Calculations on tetragonal LaNi$_{2}$P$_{2}$(100) surface (I4/mmm) (6.0 Å thick film) with LDA yield a work function of 4.10 eV.